Computed values

1. SrPt<sub>5</sub>Al<sub>2</sub> in Immm, No. 71: r²SCAN colour CIELAB (L*) 80, colour CIELAB (a*) 0.00, colour CIELAB (b*) -3, colour CIELAB (C*) 3
2. Li<sub>9</sub>Ge<sub>4</sub> in Cmcm, No. 63: r²SCAN absorption of a small sphere in water (400 to 700 nm) 17 μm²/μm³, absorption of a small sphere in water (700 to 1350 nm) 13 μm²/μm³
3. RbCu<sub>2</sub>TaSe<sub>4</sub> in Ama2, No. 40: r2SCAN+SOC valence spin splitting 0.00 meV, conduction spin splitting 25 meV
4. Ca2Sc2CBi2 in I4/mmm: r²SCAN band centre from the Fermi level (filled shells, Bi 6p) -2.76 eV
5. Ti<sub>2</sub>CrSi<sub>6</sub> in C222, No. 21: r²SCAN electrons per atom (filled shells, Ti 3d) 3.2, band centre from the Fermi level (filled shells, Ti 3d) -2.06 eV, electrons per atom (filled shells, Cr 3d) 5.5, band centre from the Fermi level (filled shells, Cr 3d) -2.04 eV, electrons per atom (filled shells, Si 3p) 2.8, band centre from the Fermi level (filled shells, Si 3p) -4.42 eV
6. Ti<sub>4</sub>ZnGeC<sub>2</sub> in P-6m2, No. 187: r²SCAN interband ε2 (3 eV) 12, interband ε2 (5 eV) 11
7. tetracarbonyldichloroosmium(II) (OsC<sub>4</sub>O<sub>4</sub>Cl<sub>2</sub>) in P4<sub>2</sub>/mnm, No. 136: r2SCAN+rVV10 cohesive energy with spin-orbit coupling 5.60 eV/atom
8. Y<sub>8</sub>CoAu<sub>2</sub> in C2/m, No. 12: r²SCAN states at the Fermi level 0.68 per eV per atom